Calculations on AlSnF5 (Immm) with r2SCAN+rVV10 yield a ΔEf of -3.17 eV/atom.